When the first intermediate formed when OH⁻ cleaves the Si-N bond of SiH(OH)2-NHSiH3 (a silicon nitride model cluster) in water (3 further explicit waters, etchant at 1 mol/L, associative path; at this point: adduct) is calculated with ωB97M-V/SMD//B3LYP-D4, the Si(central)–N(leaving) Wiberg index is 0.70, the IAO charge on the central Si atom is 1.58 e and the IAO charge on the leaving N is -1.17 e. We ran DD-PBE0 on r2SCAN+rVV10 geometries on TiO2 (rutile phase, 8-f.u. supercell, 1 Ti replaced with Si) (relaxed to zero stress, C2/m symmetry) (remark: not checked against measurements) and found that its calculated band gap E_g is 3.14 eV. When the gas-phase dissociative ionization e⁻ + PMe2 → PMe + CH3⁺ + 2 e⁻ is calculated with ωB97M-V//ωB97X-D3(BJ) (remark: not checked against measurements), the E_th (thermochemical, 0 K) is 12.69 eV. We ran r2SCAN+rVV10 on polar o-ZrO2 with 6.25% of the cations replaced by Gd and 1.56% of the O sites left vacant as compensation ((111) film, -1% biaxial strain, Zr30Gd2O63 SQS cell, single domain, axis 1 = long axis, axis 3 ∥ P (fluorite reference)) (remark: functionals disagree widely) and found that its clamped-ion contribution to the piezoelectric constant e33 is 0.61 C m⁻² and its internal-strain part of the piezoelectric stress constant e33 is -1.96 C m⁻². We ran ωB97M-V//ωB97X-D3(BJ) on the reaction CH3F(g) → CH2F(g) + H(g) (remark: not checked against measurements) and found that its bond dissociation energy D_0 is 4.27 eV. We ran r2SCAN ΔSCF on r2SCAN+rVV10 geometries on a C atom (in C6H6N; bonded to H and 2 C, and to 2 Co of the surface) of the adsorbed product of the step aniline → NHPh* + H* (aniline dissociates at a bond to H) on clean Co(0001) (1.19 nm⁻² coverage) (remark: not checked against measurements; the product may have lower forms) and found that its C 1s XPS chemical shift, vacuum-referenced by adding the adsorbate-free surface's work function, with respect to C bound to H and 2 C in gas-phase aniline (1.39 and 1.40 Å from its heavy neighbours) is -0.15 eV, its initial-state part of the C 1s shift (relative to C bonded to H and 2 C in gaseous aniline, 1.39 and 1.40 Å from its heavy neighbours, after adding the adsorbate-free surface's work function) is 2.66 eV and its final-state (screening) part of the C 1s shift (relative to C bonded to H and 2 C in gaseous aniline, 1.39 and 1.40 Å from its heavy neighbours, after adding the adsorbate-free surface's work function) is -2.81 eV. When the reaction EtSH → SEt* + H* (by S-H scission, opening one of the surface's Si-O bonds; EtSH = ethanethiol) on methylated amorphous SiO2 (a model of SiOCH), with 2.8 Si-CH3 and 1.4 OH per nm² (1.45 nm² cell, gas at 10 Pa) is calculated with transition-state theory on r2SCAN+rVV10 (remark: this method missed its lab check on sticking probabilities; one patch of a glass that a learned potential made; the product can fall back, so it assumes a further step that takes 1 s; the slab may have a lower form), the log10 of the net rate per site in s⁻¹ at 150 °C, ignoring competing reactions is -11.6, the log10 of the net rate per site in s⁻¹ at 250 °C, ignoring competing reactions is -11.7, the log10 of the net rate per site in s⁻¹ at 350 °C, ignoring competing reactions is -11.9 and the log10 of the net rate per site in s⁻¹ at 450 °C, ignoring competing reactions is -12.1. When the surface reaction CNH2(ads) → NH2(ads) + C(ads) on Si-terminated PtSi(011) (lattice constants b < a < c) is calculated with harmonic transition-state theory on RPBE//rev-vdW-DF2 (remark: the surface itself rearranges; a much lower path may exist), the lg(k_fwd/s⁻¹) at 200 °C is -6.7, the lg(k_fwd/s⁻¹) at 300 °C is -3.3, the lg(k_fwd/s⁻¹) at 400 °C is -0.9 and the log10(k_rev/s⁻¹) at 300 °C, per site at unit coverages is -2.8.